{"formula": "Ba3Zn11", "sg": "Immm, No. 71", "xc": "r²SCAN", "unscreened free-electron (Drude) plasma energy [eV]": 3.74, "lowest of the three principal unscreened plasma energies [eV]": 3.19, "energy of the lowest-lying plasmon [eV]": 9.61, "plasmonic quality factor −ε1/ε2 at 633 nm": 0.12, "fraction of incident sunlight absorbed by an opaque specimen [%]": 39, "fraction of daylight transmitted by a 10-nm-thick film [%]": 26}
{"formula": "Ti2Nb6Mo", "sg": "P-1, No. 2", "xc": "r²SCAN", "unscreened free-electron (Drude) plasma energy [eV]": 4.97, "lowest of the three principal unscreened plasma energies [eV]": 4.64, "energy of the lowest-lying plasmon [eV]": 10.51, "plasmonic quality factor −ε1/ε2 at 633 nm": 0.26, "fraction of incident sunlight absorbed by an opaque specimen [%]": 31, "fraction of daylight transmitted by a 10-nm-thick film [%]": 22}